DFT results

Formula; Space group; System; Functional; Volume per atom [Å3/atom]
rhombohedral CdF6Pb; R-3, #148; under biaxial strain of -1.5% in the (0001) plane; PET-MAD-S 1.6 (machine-learned potential); 15